First-principles data

| Compound | Space group | Case | Theory | Result | measured |
|---|---|---|---|---|---|
| CrB-type CaSi | Cmcm | (001) surface, 5.8 Å film | r²SCAN | workfunction 3.6 eV | - |
| trimagnesium diphosphide | No. 224 | - | HSE | calculated widest DOS gap near the Fermi level E_F 1.747 eV; calculated gap between the highest occupied and lowest unoccupied levels 1.747 eV | Mg3P2 (Ia-3): band gap = 1.6 eV (approximate value) |
| ordered ZnS0.5Te0.5(11-20) surface | No. 156 | 4.0-Å-thick slab | HSE03 | calculated band gap 3.7 eV | bulk ZnS0.5Te0.5 (alloy): band gap = 2.36 eV |
| Ca3AsCl3 | No. 221 | substitutional oxygen on the chlorine site, sublattice concentration 1/12 | GGA-PBEsol | ΔE_sub 0.9 eV | - |